| Compound | Space group | Method | Result |
|---|---|---|---|
| GdPt2Si | Pnma | DFT-r2SCAN | avg. Bader charge (Gd) 1.69 e; avg. Bader charge (Pt) -1.16 e; avg. Bader charge (Si) 0.63 e |
| La1 Se3 Y1 | Pnma | r2SCAN+rVV10 | avg. Bader charge (La) 1.83 e; avg. Bader charge (Y) 1.97 e; avg. Bader charge (Se) -1.27 e |
| Am2 O9 P2 | Cmce | DFT-r2SCAN | avg. Bader charge (Am) 2.55 e; avg. Bader charge (P) 3.89 e; avg. Bader charge (O) -1.43 e |
| Mg1 Nb3 S6 | P6322 | DFT-r2SCAN | avg. Bader charge (Mg) 1.71 e; avg. Bader charge (Nb) 1.60 e; avg. Bader charge (S) -1.09 e |
| Sc3NiPt2Sn3 | P-62m | DFT-r2SCAN | avg. Bader charge (Sc) 1.62 e; avg. Bader charge (Ni) -0.87 e; avg. Bader charge (Pt) -1.85 e; avg. Bader charge (Sn) -0.10 e |
| F8 Hg2 Rb1 | C2/m | r2SCAN+rVV10 | avg. Bader charge (Rb) 0.94 e; avg. Bader charge (Hg) 1.75 e; avg. Bader charge (F) -0.55 e |
| C10H14N8O5 | Pmmn | r2SCAN+rVV10 | avg. Bader charge (C) 1.25 e; avg. Bader charge (H) 0.29 e; avg. Bader charge (O) -1.27 e; avg. Bader charge (N) -1.29 e |
| InVO2(SeO3)2 | Pm | DFT-r2SCAN | avg. Bader charge (In) 2.07 e; avg. Bader charge (V) 2.31 e; avg. Bader charge (Se) 2.16 e; avg. Bader charge (O) -1.09 e |
| C18H20O2 | P-1 | r2SCAN+rVV10 | avg. Bader charge (C) 0.04 e; avg. Bader charge (H) 0.08 e; avg. Bader charge (O) -1.21 e |
| Cr1 F6 Xe1 | P21/c | r2SCAN+U+rVV10 | avg. Bader charge (Cr) 2.31 e; avg. Bader charge (Xe) 1.29 e; avg. Bader charge (F) -0.60 e |
| In1 Si1 Sr4 | C2/c | DFT-r2SCAN | avg. Bader charge (Sr) 1.21 e; avg. Bader charge (In) -2.74 e; avg. Bader charge (Si) -2.08 e |
| Co2 Ge3 Ho3 | Cmcm | DFT-r2SCAN | avg. Bader charge (Ho) 1.51 e; avg. Bader charge (Co) -0.54 e; avg. Bader charge (Ge) -1.15 e |